Calculated properties

formula, symmetry, functional, result, observed
N2S7O5, P1, r²SCAN+D4, magnetic moment 0.0 μ_B/atom, -
FrFeF3, C2/m, r²SCAN+U, calculated minimum direct energy gap 3.07 eV, -
orthorhombic potassium calcium trifluoride, Pnma, r²SCAN, shear modulus μ 24 GPa; elastic modulus 63 GPa, -
Cs2TiGa2As4, P4_2/mcm, r²SCAN+rVV10, calculated minimum direct energy gap 1.43 eV, -
NaTl2Sb, P4/mmm, r²SCAN, formation energy -0.2 eV per atom, -
TlInF4, Pmma, HSE, formation energy -2.4 eV per atom, -
KYSiS4, P2_1, a fit to the RPA's screening (on r²SCAN's bands), screening parameter 1.26 Å⁻¹, -
Cu3O4, Fd-3m, GGA-PBE, magnetic moment 0.0 μ_B/atom, -
Sr2BeTeO6, Fm-3m, r²SCAN, formation energy -2.3 eV per atom, -
delafossite AgAlO2, R-3m, AFQMC on cohesion (against r²SCAN), ΔE_coh (AFQMC − DFT) -0.04 eV per atom, -
CuSO4 (copper sulphate), Cmcm, r²SCAN, formation energy -1.2 eV per atom, CuSO4 (Pnma): formation enthalpy = -771.4 kJ/mol (298 K)
U4C2N, R-3m, r²SCAN, formation energy -0.5 eV per atom, -